At the r²SCAN level, a bismuth-on-germanium substitution (BiGe) (4-fold site) in SnGe₂Si₃N₈ in R3m (on 1 of 4 sublattice sites) (remark: doubtful: the moment doesn't fit the electron count, so bands are partly filled on this k-mesh) shows a net magnetic moment of the simulation cell (spin only) of 0.728 μ_B and a largest on-site spin moment of 0.220 μ_B.
According to TASK, an yttrium-on-titanium substitution (YTi) in baddeleyite-type titania in P2₁/c (x_Y = 25%) has a net magnetic moment of the simulation cell (spin only) of 1 μ_B and a largest on-site spin moment of 0.563 μ_B.
At the MS0 level, As substituting for O (6-fold site) in tetragonal SrTiO3 in I4/mcm (1 in 24) shows a net magnetic moment of the simulation cell (spin only) of 1 μ_B and a largest on-site spin moment of 0.366 μ_B.
According to HSE, a neutral vacant sulfur site (VS) (3-fold site) in Mn₄GeS₈ in R3̄m (calculated in a cell of 26 atoms) has a net magnetic moment of the simulation cell (spin only) of 30.07 μ_B and a largest on-site spin moment of 4.365 μ_B.
According to GGA-PBEsol, a neutral Nb-on-Fe antisite in Sr2FeNbO6 in P21/c (40-atom cell) (remark: not the ground state) has a net magnetic moment of the simulation cell (spin only) of 13 μ_B and a largest on-site spin moment of 3.660 μ_B.
At the GGA-PBEsol level, a strontium-on-calcium substitution (SrCa) in CaMnF₆ in P312 (on 1 of 6 sublattice sites) shows a net magnetic moment of the simulation cell (spin only) of 18 μ_B and a largest on-site spin moment of 2.477 μ_B.
According to Hartree-Fock, a neutral cesium self-interstitial (Csᵢ) in Cs₂MoF₅ in P4/mmm (calculated in a cell of 32 atoms) (remark: doubtful) has a net magnetic moment of the simulation cell (spin only) of 0.000 μ_B and a largest on-site spin moment of 2.731 μ_B.
According to LDA, a neutral vacant magnesium site (VMg) in Mg₂HfO₄ in Fd3̄m (calculated in a cell of 28 atoms) has a net magnetic moment of the simulation cell (spin only) of 2 μ_B and a largest on-site spin moment of 0.346 μ_B.
At the r²SCAN+D3(BJ) level, a selenium-on-nitrogen substitution (SeN) in YWN₃ in R3c (on 1 of 24 sublattice sites) shows a net magnetic moment of the simulation cell (spin only) of 1 μ_B and a largest on-site spin moment of 0.185 μ_B.
According to mBJ, Ga substituting for Zn in PdZnF6 in R-3 (1 in 4) has a net magnetic moment of the simulation cell (spin only) of 1 μ_B and a largest on-site spin moment of 0.284 μ_B.
At the r²SCAN level, a neutral vacant vanadium site (Va_V) in vanadium trichloride in P3̄1m (calculated in a cell of 24 atoms) shows a net magnetic moment of the simulation cell (spin only) of 7 μ_B and a largest on-site spin moment of 1.785 μ_B.
According to r²SCAN+D3(BJ)-ATM, a neutral vacant indium site (VIn) (site 2 of 3) in In₆GaP₇ in P1 (calculated in a cell of 28 atoms) (remark: doubtful: the moment doesn't fit the electron count, so bands are partly filled on this k-mesh) has a net magnetic moment of the simulation cell (spin only) of 2.5 μ_B and a largest on-site spin moment of 0.458 μ_B.
According to HSE, a neutral vacant manganese site (VMn) in manganese ditelluride in Cmcm (calculated in a cell of 24 atoms) has a net magnetic moment of the simulation cell (spin only) of 3.676 μ_B and a largest on-site spin moment of 4.107 μ_B.
At the r²SCAN level, a boron-on-carbon substitution (BC) in AcCN₂F in P2₁/m (on 1 of 6 sublattice sites) shows a net magnetic moment of the simulation cell (spin only) of 1 μ_B and a largest on-site spin moment of 0.256 μ_B.
According to GGA-PBEsol, an aluminum-on-zinc substitution (AlZn) in Cs₂MnZnF₆ in Fm3̄m (on 1 of 4 sublattice sites) (remark: doubtful: the moment doesn't fit the electron count, so bands are partly filled on this k-mesh) has a net magnetic moment of the simulation cell (spin only) of 20.39 μ_B and a largest on-site spin moment of 4.386 μ_B.
At the r²SCAN level, an arsenic-on-tin substitution (AsSn) (2-fold site) in CaSn₂O₄ in Imma (x_As = 8.33%) shows a net magnetic moment of the simulation cell (spin only) of 1 μ_B and a largest on-site spin moment of 0.205 μ_B.